lithium metathioborate (space group I-42d, No. 122)
functional: HSE06
theoretical band gap: 3.38 eV

TiTcNiAl (space group F-43m)
functional: r2SCAN
density: 7.156 g/cm³
mean distance to the nearest neighbour: 2.593 Å
lattice constant a: 5.989 Å
mean distance from Ni to its 8 nearest neighbours: 2.593 Å